{"formula": "the 180° domain wall on (100) in polar orthorhombic (Pca21) ZrO2", "case": "with the tetragonal pattern kept and the polar layers shifted by half a cell, strained across the polar axis by +1.5% along a and 0% along b", "xc": "r²SCAN+rVV10", "remark": "not checked against measurements", "theoretical electronic band gap (of a single domain, on the supercell's k-mesh) [eV]": 4.37, "theoretical electronic band gap (with the walls, on the supercell's k-mesh) [eV]": 4.42, "VBM shift relative to a single domain [eV]": -0.01, "CBO relative to a single domain [eV]": 0.04}
{"formula": "rs-Ga0.75Sc0.25N with 12.5 cation% Y", "case": "stress-free, one quasi-random Ga30Sc12Y6N48 cell", "xc": "r²SCAN+rVV10", "remark": "the same calculation in HSE06 missed its lab check", "theoretical electronic band gap (counting any defect levels) [eV]": 2.00}